[LDA] hexagonal AuCu in P6̄m2, no. 187: DOS within ~0.2 eV of EF = 0.310 states/eV per atom, mean magnitude of the group velocity on the Fermi surface = 11.01 10⁵ m/s
[r2SCAN] ZrSi3C2Ge2 in R3m, at 16 GPa: DOS within ~0.2 eV of EF = 0.302 states/eV per atom
[PBE] CsN2 in I4/mmm: DOS within ~0.2 eV of EF = 0.781 states/eV per atom, mean magnitude of the group velocity on the Fermi surface = 3.168 10⁵ m/s
[optB88-vdW] tetragonal VWGe₂Si₂ in P4/mmm, no. 123, (001) plane strained biaxially by -1%: DOS within ~0.2 eV of EF = 0.361 states/eV per atom, E(ε) − E(0) = 3.183 meV/atom, average in-plane stress (σxx + σyy)/2 (tensile > 0) = -3.564 GPa
[PBE] tetragonal NbZrO₄ in P4/mmm, no. 123, +2.4% strain applied along the [110] axis: DOS within ~0.2 eV of EF = 0.756 states/eV per atom, E(ε) − E(0) = 8.231 meV/atom, uniaxial stress (tension positive) = 10.10 GPa
[PBE+D3(BJ)] B1 LaP, (001) plane strained biaxially by +3% (remark: doubtful): DOS within ~0.2 eV of EF = 0.102 states/eV per atom
[r2SCAN] cubic NbP in Fm3̄m, no. 225: DOS within ~0.2 eV of EF = 0.707 states/eV per atom, mean magnitude of the group velocity on the Fermi surface = 7.276 10⁵ m/s
[PBEsol] trigonal Ge₃C in P3m1, no. 156: DOS within ~0.2 eV of EF = 0.159 states/eV per atom
[LDA] La2NiSiS6 in P4/mmm, at 15 GPa: DOS within ~0.2 eV of EF = 0.325 states/eV per atom
[PBE] trigonal Si₅C in P3m1, no. 156, in the unit cell of Ge₅C: DOS within ~0.2 eV of EF = 0.059 states/eV per atom
[PBE] monoclinic Ag₅CuSn₂ in Pm, no. 6, (001) plane strained biaxially by +0.8%: DOS within ~0.2 eV of EF = 0.282 states/eV per atom
[RPBE] NaCl-type CdTe: DOS within ~0.2 eV of EF = 0.434 states/eV per atom, mean magnitude of the group velocity on the Fermi surface = 5.054 10⁵ m/s